MoP (space group P$\bar{6}$m2), Ni in solid solution, chemical-potential range limited by precipitation of the pure elements or by vacancies forming spontaneously, without other compounds as competing phases by DFT-r2SCAN (remark: this method missed its lab check) → activation energy for Mo-vacancy-mediated diffusion at equilibrium under Mo-rich conditions, referenced to the most stable site 6.32 eV, activation energy for Mo-vacancy-mediated diffusion at equilibrium under P-rich conditions, referenced to the most stable site 4.53 eV